According to PBEsol, GaAl3As4 [I-42m] has a volume per atom of 22.9 Å^3/atom. According to PBEsol, B2 PdCu [Pm$\bar{3}$m, no. 221] (remark: without LO-TO splitting) has a highest Γ-point phonon frequency of 223 cm^-1.